First-principles data

LDA gives rutile-structured TiO2 with 2 aluminum substituted for titanium and 1 missing oxygen atom per 16 formula units (lowest arrangement found, (110) film clamped to the lattice of MoO2, space group P1, the ideal rutile cell's axes a ≤ b) (remark: not checked against measurements; the rutile cell can't hold a distortion that may lower it; for one orientation of the dopants) an a-axis length of 4.713 Å, a lattice parameter b of 4.714 Å, a c-axis length of 2.758 Å, a V_f.u. of 30.63 Å^3 and a largest cell-angle deviation Δθ_max from 90° of 1.4 deg. scalar-relativistic r2SCAN predicts that an isolated pair of neutral Ar and Ta atoms (lowest electronic state found, the interaction energy over the bare nuclei's repulsion) (remark: not checked against measurements; lacks spin-orbit coupling, which matters here) has a ratio of the interatomic potential to the unscreened nuclear Coulomb repulsion at 1.6 Å of 0.00110, a ratio of the interatomic potential to the unscreened nuclear Coulomb repulsion at 1.8 Å of 0.000556, a ratio of the interatomic potential to the unscreened nuclear Coulomb repulsion at 2 Å of 0.000271, a ratio of the interatomic potential to the unscreened nuclear Coulomb repulsion at 2.2 Å of 0.000133, a ratio of the interatomic potential to the unscreened nuclear Coulomb repulsion at 2.4 Å of 7.04e-05 and a ratio of the interatomic potential to the unscreened nuclear Coulomb repulsion at 2.6 Å of 4.08e-05. transition-state theory with Eckart tunneling on ωB97M-V//ωB97X-D3(BJ) predicts that the gas-phase reaction Mo(MeCp)(CO)(NO) + Si(OH)(NH2)3 → MoH(OSi(NH2)3)(MeCp)(CO)(NO) (second reactant: a molecular model of a silanol on nitride; surface modeled: silicon nitride) (remark: not checked against measurements; overstated, as the saddle lies below the reactants) has a log₁₀ reaction probability per collision (100 °C, high-pressure limit) of -4.8, a log₁₀ reaction probability per collision (200 °C, high-pressure limit) of -5.3, a log₁₀ reaction probability per collision (300 °C, high-pressure limit) of -5.6 and a log₁₀ reaction probability per collision (400 °C, high-pressure limit) of -5.8. RPBE-D3//r2SCAN+rVV10 gives SiH2Cl2 adsorbed on hydroxylated α-Al2O3(0001), with 15.3 bridging OH per nm² (coverage 0.73 per nm², intact) (remark: not checked against measurements; a bond of the surface opens) an adsorption energy (negative if bound) of -0.51 eV. r²SCAN gives an O atom (bonded to 2 Ga; to 2 Ga and 1 Zn without the defect; 2.98 Å from the defect) at interstitial H (charge -1; as a hydroxyl; nearest metals Zn at 2.6 Å, Ga at 2.7 Å, In at 2.7 Å, Zn at 2.8 Å and Ga at 2.8 Å) in amorphous InGaZnO4 (remark: not checked against measurements; a learned potential made the glass; metals trap two of the electrons, and in HSE06 such forms are almost never as stable as charge +1; without the cell's charged background, about 0.2 eV higher per unit of positive charge; with the core hole its sign may differ) an initial-state oxygen 1s core-electron binding energy minus its mean value in the film without defects of -0.63 eV and an O 1s BE shift (initial state only, same atom, defective minus pristine) of -0.65 eV. PBEsol predicts that the band of the antisymmetric C-H stretch of CH3 bonded to N (the higher in wavenumber of 2 such; one mode per cell) at the reacting site before the step O-H* + O-SiMe2(NMe2)* → (O)2SiMe2* + HNMe2 (earlier: SiMe2(NMe2)2 binds at O-H and loses NMe2 as HNMe2) on SiO2 (amorphous, surface OH: 4.1 nm⁻²) (1.5 nm² cell) (remark: not checked against measurements; one small patch, and a learned potential made the glass) has a surface-normal component of the infrared intensity per cell of 0.0 km/mol. ωB97M-V/SMD//B3LYP-D4 gives aqueous Si–N bond cleavage in Si(NHSiH3)3-NH2 (Si3N4 cluster model) by H2O with the assistance of NH3 (3 further explicit waters, etchant at 1 mol/L, associative path) (remark: this method missed its lab check; in ωB97M-V/SMD it lies below a neighboring minimum, so is no barrier from that side) a Gibbs energy ΔG of the Si–N bond-breaking transition state TS3 at 25 °C referenced to infinitely separated reactants of 6.9 kJ/mol. PBE0-D3(BJ)//ωB97X-D3(BJ) predicts that the gas-phase dissociative ionization e⁻ + FeCpCl(CO)2 → FeCp(CO)2 + Cl⁺ + 2 e⁻ (remark: not checked against measurements) has a thermodynamic threshold (T = 0 K) of 15.84 eV. r2SCAN+rVV10//rev-vdW-DF2 gives the reaction Co(acac)2(g) + 2/3 Si3H8(g) → CoSi2(s) + 2 CH3CCH(g) + 2 HCHO(g) + 2 CO(g) + 11/3 H2(g) (acac: acetylacetonate) (remark: this method missed its lab check, putting depositions too far uphill) a ΔE_el for the reaction of 7.86 eV, a ΔG_rxn (200 °C, each gas at 1 bar) of 1.56 eV, a ΔG_rxn (300 °C, each gas at 1 bar) of 0.42 eV and a ΔG_rxn (400 °C, each gas at 1 bar) of -0.71 eV. rev-vdW-DF2 gives the Rh(111) surface reaction Cp + O → cyclo[CCHCHCHCH] + OH (all species adsorbed) a transition-state C–H bond length for the bond being broken of 1.57 Å, a d_TS(H-O), forming bond of 1.13 Å, a ν_imag of the transition state (magnitude, slab frozen) of 783 cm^-1, a transition-state net Bader charge of the adsorbate of -0.79 e and a change in forward activation energy on including zero-point energy of -0.17 eV. PBEsol on r2SCAN geometries predicts that the γ-line for a rigid shift of 1/2[1-10] on the (111) plane of cubic In1 P1 (F-43m) (in the shuffle set, under 2% tensile biaxial strain in the plane) (remark: not checked against measurements) has a γ_usf with in-plane atomic positions held fixed and relaxation along the plane normal of 948 mJ/m². rev-vdW-DF2 predicts that CH3C(CH2)OH on the (10-11) surface of ruthenium has a d_min(C–Ru), adsorbate C to surface Ru of 2.14 Å, a d_min(H–Ru), adsorbate H to surface Ru of 1.97 Å, a d_min(O–Ru), adsorbate O to surface Ru of 2.25 Å, a carbon–hydrogen bond length in the adsorbate of 1.15 Å, a longest C-C bond length in the adsorbate of 1.50 Å and a carbon–oxygen bond length in the adsorbate of 1.45 Å. scalar-relativistic CCSD(T) predicts that a two-atom system of uncharged He and Pb in free space (lowest electronic state found, relative to the separate atoms) (remark: not checked against measurements; lacks spin-orbit coupling, which matters here) has a two-body interaction energy at 2 Å separation of 0.506 eV, a two-body interaction energy at 2.2 Å separation of 0.211 eV, a two-body interaction energy at 2.4 Å separation of 0.075 eV and a two-body interaction energy at 2.6 Å separation of 0.016 eV. r²SCAN predicts that F_i in monoclinic ZrO2 (P21/c) (net spin 1 μB at charge 0 and 0 μB at charge -1, in a metastable form at charge 0) (remark: such barriers missed their lab check, and real ones can be far lower) has a classical e⁻ capture barrier (CCD curve crossing, q_initial = 0) of 0.68 eV. r²SCAN predicts that Co on Hf's site in HfN (Fm-3m) (remark: not checked against measurements) has a Co impurity formation energy, referenced to bulk Co and bulk Hf of 2.71 eV. r2SCAN-D4/SMD//B3LYP-D4 with no outer waters predicts that the aqueous conversion of [Ru(C7H3NO4)(H2O)3]⁺ (distorted octahedral, doublet, ligand bound by 2 carboxyl O and 1 ring N) to [Ru(C7H3NO4)(H2O)4]⁺ (octahedral, doublet, ligand bound by 1 carboxyl O and 1 ring N) (balanced by liquid water; ligand, in any protonation state: dipicolinate) (remark: not checked against measurements) has a standard Gibbs free energy change at 25 °C of 30.1 kJ/mol. ωB97M-V without VV10//ωB97X-D3(BJ) predicts that gaseous GeMe2(NMe2) (name: (dimethylamido)dimethylgermanium) has a permanent electric dipole moment of 0.39 D. HSE06 predicts that Zn_i in diamond cubic Si (charge +1, 1 unpaired electron) has a Zn–Si distance to the 4 nearest Si neighbors of 2.46 Å, a Zn–Si stretching force constant for the 4 nearest Si neighbors of 4.2 eV/Å², a zinc–silicon separation for the 5th to 10th closest neighbouring silicon atoms of 2.75 Å and a Zn–Si stretching force constant for the 5th to 10th nearest Si atoms of 1.6 eV/Å². r²SCAN gives a Ga atom (bonded to 4 O; 3.74 Å from the defect) at an O vacancy holding one H (charge +1; as H on metal; the missing O was bonded to 2 Ga and 1 Zn; nearest metals Ga at 2.0 Å, Ga at 2.0 Å, Zn at 2.9 Å, Ga at 3.2 Å and Ga at 3.3 Å) in amorphous In-Ga-Zn oxide (In:Ga:Zn = 1:3:2) (remark: such values missed their lab check; a learned potential made the glass) a ⁷¹Ga quadrupolar coupling constant C_Q of -8.1 MHz and an EFG asymmetry parameter η of 0.21. HSE06-D3(BJ)//r2SCAN+rVV10 predicts that the reaction N-H* + HfCp2Cl2 → N-Hf(C5H5)2Cl* + HCl (HfCp2Cl2 = dichlorobis(cyclopentadienyl)hafnium) at a full inhibitor layer of acetylacetone (enol) (bound by Hacac + NH2* → C5H7O2* + NH3; 3.4 per nm²), less one molecule per cell, on amorphous Si3N4 surface with 4.3 NH2 nm⁻² and 4.3 NH nm⁻² (1.16 nm² cell) (remark: not checked against measurements; from a constrained structure, not a true saddle; its edge-sharing tetrahedra may be unusually reactive; one patch of a glass that a learned potential made; the products lie above the transition state; the slab has a lower form) has a saddle-point energy relative to the isolated reactants of 1.79 eV and a transition-state destabilization by the inhibitor (positive if raised), inhibited minus uninhibited surface at their respective best sites of 2.00 eV. HSE06 gives an In atom (bonded to 4 O at 2.00 to 2.12 Å; 1.9 Å into the amorphous InGaZnO4 from the interface) in a stack of SiO2 on InGaZnO4 (both amorphous) (remark: one small model of the interface) a ground-state intrinsic atomic orbital charge q_IAO of In of 1.25 e. LAK + Boltzmann transport with a constant mean free path predicts that triclinic Hg1 K1 (P-1) (r2SCAN structure, axes a < b < c) (remark: not checked against measurements) has a transverse Lorentz-force magnetoresistance Δρ/ρ (mean over three axes, B × MFP = 100 T nm) of 3.3 %, a transverse Lorentz-force magnetoresistance Δρ/ρ (mean over three axes, B × MFP = 1000 T nm) of 59 %, a longitudinal Lorentz-force magnetoresistance Δρ/ρ_0 (three-axis mean, B × mean free path = 100 T nm) of 1.7 % and a longitudinal Lorentz-force magnetoresistance Δρ/ρ_0 (three-axis mean, B × mean free path = 1000 T nm) of 25 %. HSE06 gives an In atom (bonded to 5 O at 2.03 to 2.31 Å; 3.1 Å from the defect's centre; 2.4 Å into the amorphous InGa3Zn2O8 from the interface) at an O vacancy with added 2 H (charge +4; 0.7 Å into the amorphous InGa3Zn2O8 from the interface) in a stack of Al2O3 on InGa3Zn2O8 (both amorphous) (remark: one small model of the interface; includes a wider rearrangement of the stack; the passivant doesn't stay bonded at the defect) a ground-state intrinsic atomic orbital charge q_IAO of In of 1.28 e. HSE06 ΔSCF on r2SCAN geometries gives an In atom (with a share of the trapped electrons; neighbours O at 2.10, 2.14, 2.19, 2.21 and 2.32 Å; nearest metal In at 3.00 Å; 2.23 Å from the defect) at an O vacancy (charge 0; the missing O was bonded to 3 In; nearest metals In at 1.8 Å, In at 2.2 Å, In at 2.3 Å, In at 2.8 Å and Ga at 3.8 Å) in amorphous In-Ga oxide (In:Ga = 3:1) (remark: not checked against measurements; a learned potential made the glass) a XPS chemical shift ΔE_b of the In 3d level relative to its mean in the defect-free film of -0.33 eV. rev-vdW-DF2 gives solid Pd(acac)2 (molecular crystal, space group P21/c, 2 formula units per primitive cell) (remark: this method missed its lab check on differences between like compounds) a ΔE_ZPE (gas minus crystal) of -4.8 kJ/mol. HSE06-D3//r2SCAN+rVV10 gives CoCp2 adsorbed on fluorinated monoclinic HfO2(001), with 7.6 bridging F per nm² (coverage 0.95 per nm², intact) (remark: not checked against measurements; one of several forms of this termination; the surface is metastable, as it has a lower form) an adsorption energy (negative if bound) of -1.03 eV. r²SCAN gives I on O's site at the I1 stacking fault on (0001) in ZnO (P63mc) (charge +1) (remark: not checked against measurements) a dopant segregation energy at the site closest to the fault plane, taken from the side of the polar fault with the lower dopant energy, negative values meaning segregation is favored of -0.010 eV and a dopant segregation energy at the most favorable site near the fault, taken from the side of the polar fault with the lower dopant energy, negative values meaning segregation is favored of -0.060 eV. RPBE//rev-vdW-DF2 gives CO(ads) on O-precovered Mo(110) with an O areal density of 8.0 × 10^14 cm⁻² (1.12 nm² cell) (remark: the same calculation in rev-vdW-DF2 missed its lab check on clean surfaces) an adsorption energy E_ads (negative = bound) of -0.99 eV and a ΔE_ads relative to the clean surface (positive = weaker adsorption) of 0.46 eV. HSE06-D3(BJ)//r2SCAN+rVV10 gives the reaction N-H* + HfCl4 → N-HfCl3* + HCl on a-Si2N2O (NH2: 1.7 nm⁻², OH: 3.4 nm⁻², NH: 3.4 nm⁻²) (1.18 nm² cell) (remark: r2SCAN+rVV10 missed its lab check on barriers; a lower path may exist; includes a surface proton's move; its edge-sharing tetrahedra may be unusually reactive; one patch of a glass that a learned potential made; the slab has a lower form) an activation barrier from the adsorbed state of 1.68 eV. ωB97X-D3(BJ) predicts that gaseous CoF(CO)2 (name: dicarbonylfluorocobalt) has a Hirshfeld charge on Co of 0.26 e, a Hirshfeld charge on F of -0.37 e, a Hirshfeld charge on each CO ligand of 0.05 e, a Hirshfeld atomic spin population of cobalt of 1.97, a Hirshfeld atomic spin population of fluorine of 0.09 and a spin population of each coordinated CO from Hirshfeld analysis of -0.03. r2SCAN+rVV10//rev-vdW-DF2 predicts that the reaction SiH2OC(CH3)(CHC(CH3)(O))* → SiHOC(CH3)(CHC(CH3)(O))* + H* on Sc/Si-terminated ScSi(010) (axes c < a < b) (remark: the same calculation in rev-vdW-DF2 missed its lab check; the program warned about an electronic state; the barrier may be too low, as DFT didn't follow the whole path) has an E_a from the adsorbed reactant of 0.44 eV. r2SCAN+rVV10 gives P21/c-phase Hf0.5Zr0.5O2 with 6.25% of cation sites Y, 6.25% of cation sites Sc and 3.12% of O sites vacant to compensate charge (stress-free, one quasi-random Hf14Zr14Y2Sc2O62 cell) (remark: not checked against measurements) a direction-averaged optical permittivity of 4.58.